S on O's site next to Sn on Hf's site in monoclinic HfO2 (P21/c) (charge +1, spin 1/2, on the O site with 3 Hf at a mean 2.08 Å, about C1 symmetry, nucleus: Sn with 5 O at 2.01 to 2.22 Å and 1 S at 2.33 Å, part of the defect, 2.33 Å from the atom with the most spin) was studied in PBEsol on HSE06 geometries (remark: this charge is never the stable one), where its net spin within the atom's Voronoi cell equals 0.003 electrons.